First-principles data

At the r²SCAN+rVV10 level, the Ta₃Al₂C (110) (P4₁32)/Pm (0001) (P6₃/mmc) interface shows a work of separation of 3.19 J/m², a shortest distance across of 2.47 Å and a contact potential of 1.00 eV. According to r²SCAN+rVV10, the TlErS₂ (0001) (R3̄m)/La₂SiO₅ (100) (P2₁/c) interface has a work of separation of 0.363 J/m², a shortest distance across of 2.82 Å and an interface dipole of 0.997 eV. According to r²SCAN+rVV10 with HSE06 band edges, MgPd (110) (Pm3̄m)/ZnSiO₃ (110) (C2/c) (remark: this method failed a lab check: a barrier's change between two metals on one substrate) has an electron barrier of 1.57 eV and a hole barrier of 3.98 eV. At the r²SCAN+rVV10 with HSE06 band edges level, the SrV₂O₆ (100) (Pnma)/SnS₂ (0001) (P3̄m1) heterojunction shows a valence offset (film less substrate) of -2.84 eV and a conduction offset (film less substrate) of -0.922 eV.